HSE06 hybrid DFT gives Sb<sub>2</sub>Ga<sub>2</sub>NAs<sub>3</sub> (#156) a calculated band gap of 0.00 eV.
MACE-MPA-0 (machine-learned potential) predicts that the barium hafnium bismuth oxide BaHfBi<sub>2</sub>O<sub>8</sub> (#12) has a volume of 16.6 Å³/atom.